Simulation summary

We ran r2SCAN on a periodically ordered alloy containing 1 Si_Ge per 8 Ge lattice sites in Ge (Fd-3m) (electrically neutral P-43m cell of Ge₇Si, tensile test along [111], fully relaxed apart from the imposed strain) and found that its distance between the Ge-Si neighbours that the load stretches most (at 12.5% tensile strain) is 2.666 Å, its distance between the Ge-Si neighbours that the load stretches most (at 15% tensile strain) is 2.729 Å, its distance between the Ge-Si neighbours that the load stretches most (at 17.5% tensile strain) is 2.812 Å, its distance between the Ge-Si neighbours that the load stretches most (at 20% tensile strain) is 2.900 Å and its distance between the Ge-Si neighbours that the load stretches most (at 22.5% tensile strain) is 3.019 Å.